Computed values

Task: estimate the optB88-vdW on rev-vdW-DF2 geometries result for an ordered monolayer of the thiol C12H23F3S (R-SH → RS* + H*, R = 12,12,12-trifluorododecyl, H* on a surface anion) on bare monoclinic HfO2(001) (remark: not checked against measurements; a small difference, which magnifies errors; at one density or more, includes a rearrangement of the surface).
Answer: reaction energy ΔE_r per molecule inserted into the monolayer (from 2.53 to 3.79 molecules/nm², negative if downhill) -2.7 eV

Q: What does optB88-vdW//r²SCAN+rVV10 give for an inhibitor layer of imidazole (bound by imidazole → C3H3N2* + ½ H2) on bare (111) face of copper (surface cell area 1.48 nm²) (remark: r2SCAN+rVV10 missed its lab check on layers' densities and losses)?
A: The stepwise reaction energy per added molecule for a coverage increase from 0 to 0.7 molecules/nm² is -0.49 eV, the stepwise reaction energy per added molecule for a coverage increase from 0.7 to 1.3 molecules/nm² is -0.44 eV, the stepwise reaction energy per added molecule for a coverage increase from 1.3 to 2 molecules/nm² is -0.48 eV, the stepwise reaction energy per added molecule for a coverage increase from 2 to 2.7 molecules/nm² is -0.33 eV, the stepwise reaction energy per added molecule for a coverage increase from 2.7 to 3.4 molecules/nm² is -0.53 eV and the stepwise reaction energy per added molecule for a coverage increase from 3.4 to 4 molecules/nm² is -0.40 eV.

Q: What does BEEF-vdW on rev-vdW-DF2 geometries give for an ordered monolayer of the thiol C10H5F17S (R-SH → RS* + ½ H2, R = 1H,1H,2H,2H-perfluorodecyl) on bare W(110) (remark: not checked against measurements; a small difference, which magnifies errors)?
A: The reaction energy ΔE_r per molecule inserted into the monolayer (from 2.36 to 2.83 molecules/nm², negative if downhill) is -2.8 eV and the reaction energy ΔE_r per molecule inserted into the monolayer (from 2.83 to 3.54 molecules/nm², negative if downhill) is -2.6 eV.

Q: What does rev-vdW-DF2 give for an ordered monolayer of the phosphonic acid C11H25O4P (R-PO(OH)2 → RPO3H* + ½ H2, R = 11-hydroxyundecyl) on Mo(110) (clean surface) (remark: not checked against measurements; a small difference, which magnifies errors)?
A: The reaction energy ΔE_r per molecule inserted into the monolayer (from 3.58 to 4.09 molecules/nm², negative if downhill) is -4.7 eV and the reaction energy ΔE_r per molecule inserted into the monolayer (from 4.09 to 4.77 molecules/nm², negative if downhill) is -4.6 eV.

Q: What does r²SCAN+rVV10 give for an inhibitor layer of HCOOH (bound by HCOOH + NH2* → CHO2* + NH3) on amorphous Si3N4 surface with 4.3 NH2 nm⁻² and 4.3 NH nm⁻² (surface cell area 1.16 nm²) (remark: this method missed its lab check on layers' densities and losses; one patch of a glass that a learned potential made; the slab has a lower form)?
A: The stepwise reaction energy per added molecule for a coverage increase from 0 to 0.9 molecules/nm² is -0.73 eV, the stepwise reaction energy per added molecule for a coverage increase from 0.9 to 1.7 molecules/nm² is -0.51 eV, the stepwise reaction energy per added molecule for a coverage increase from 1.7 to 2.6 molecules/nm² is -0.45 eV, the stepwise reaction energy per added molecule for a coverage increase from 2.6 to 3.4 molecules/nm² is -0.37 eV and the stepwise reaction energy per added molecule for a coverage increase from 3.4 to 4.3 molecules/nm² is -0.38 eV.

Task: estimate the optB88-vdW on rev-vdW-DF2 geometries result for an ordered monolayer of the phosphonic acid C8H19O3P (R-PO(OH)2 → RPO3H* + ½ H2, R = octyl) on Ag(111) (clean surface) (remark: not checked against measurements; a small difference, which magnifies errors).
Answer: reaction energy ΔE_r per molecule inserted into the monolayer (from 3.47 to 3.97 molecules/nm², negative if downhill) -2.6 eV and reaction energy ΔE_r per molecule inserted into the monolayer (from 3.97 to 4.63 molecules/nm², negative if downhill) -1.7 eV

Task: estimate the ωB97M-V//r²SCAN+rVV10 result for an inhibitor layer of butylphosphonic acid (bound by BuPO3H2 + H* → PC4H10O3* + H2) on H-terminated Si(100)-(2×1), one H per surface dimer atom (surface cell area 1.18 nm²) (remark: r2SCAN+rVV10 missed its lab check on layers' densities and losses; this layer may not form).
Answer: stepwise reaction energy per added molecule for a coverage increase from 5.1 to 5.9 molecules/nm² 0.71 eV

Task: estimate the HSE06-D3(BJ)//r²SCAN+rVV10 result for an inhibitor layer of butylsilane (bound by SiH3(nBu) + H* → SiC4H11* + H2) on amorphous Al2O3 with 7.2 OH per nm² (1.11 nm² cell) (remark: r2SCAN+rVV10 missed its lab check on layers' densities and losses; one patch of a glass that a learned potential made; sensitive to the site; the slab has a lower form).
Answer: stepwise reaction energy per added molecule for a coverage increase from 0 to 0.9 molecules/nm² -1.56 eV, stepwise reaction energy per added molecule for a coverage increase from 0.9 to 1.8 molecules/nm² -1.61 eV, stepwise reaction energy per added molecule for a coverage increase from 1.8 to 2.7 molecules/nm² -1.19 eV and stepwise reaction energy per added molecule for a coverage increase from 2.7 to 3.6 molecules/nm² -1.15 eV

Q: What does rev-vdW-DF2//r²SCAN+rVV10 give for an inhibitor layer of HCOOH (bound by HCOOH + OH* → CHO2* + H2O) on methylated a-SiO2 slab modeling SiOCH, bearing 2.8 Si-CH3 groups and 1.4 OH groups per nm² (surface cell area 1.45 nm²) (remark: r2SCAN+rVV10 missed its lab check on layers' densities and losses; another form might fill its gaps; one patch of a glass that a learned potential made; the full layer is unfavourable at 200 °C and 100 Pa; the slab may have a lower form)?
A: The stepwise reaction energy per added molecule for a coverage increase from 0.7 to 1.4 molecules/nm² is 0.55 eV.

Q: What does optB88-vdW//r²SCAN+rVV10 give for an inhibitor layer of pinacolborane (bound by HBpin → BC6H12O2* + ½ H2) on bare (0001) face of ruthenium (surface cell area 1.57 nm²) (remark: r2SCAN+rVV10 missed its lab check on layers' densities and losses)?
A: The stepwise reaction energy per added molecule for a coverage increase from 0 to 0.6 molecules/nm² is -1.27 eV, the stepwise reaction energy per added molecule for a coverage increase from 0.6 to 1.3 molecules/nm² is -1.19 eV, the stepwise reaction energy per added molecule for a coverage increase from 1.3 to 1.9 molecules/nm² is -1.14 eV, the stepwise reaction energy per added molecule for a coverage increase from 1.9 to 2.5 molecules/nm² is -0.51 eV and the stepwise reaction energy per added molecule for a coverage increase from 2.5 to 3.2 molecules/nm² is 2.40 eV.

Task: estimate the optB88-vdW on rev-vdW-DF2 geometries result for an ordered monolayer of the phosphonic acid C12H27O3P (R-PO(OH)2 → RPO3H* + H*, R = dodecyl, H* on a surface anion) on bare rutile TiO2(110) (remark: not checked against measurements; sensitive to the slab's thickness; a small difference, which magnifies errors; at one density or more, not every molecule is bonded to the surface; at one density or more, protons moved, so the layer isn't quite the equation's product).
Answer: reaction energy ΔE_r per molecule inserted into the monolayer (from 3.49 to 5.23 molecules/nm², negative if downhill) -2.4 eV

Q: What does rev-vdW-DF2//r²SCAN+rVV10 give for an inhibitor layer of chlorotrimethylsilane (bound by SiMe3Cl → SiC3H9* + Cl*) on clean TiN(100) (surface cell area 1.78 nm²) (remark: r2SCAN+rVV10 missed its lab check on layers' densities and losses; its electronic state is in doubt)?
A: The stepwise reaction energy per added molecule for a coverage increase from 0 to 0.6 molecules/nm² is -0.68 eV, the stepwise reaction energy per added molecule for a coverage increase from 0.6 to 1.1 molecules/nm² is -0.62 eV, the stepwise reaction energy per added molecule for a coverage increase from 1.1 to 1.7 molecules/nm² is -0.46 eV, the stepwise reaction energy per added molecule for a coverage increase from 1.7 to 2.2 molecules/nm² is -0.24 eV and the stepwise reaction energy per added molecule for a coverage increase from 2.2 to 2.8 molecules/nm² is 1.95 eV.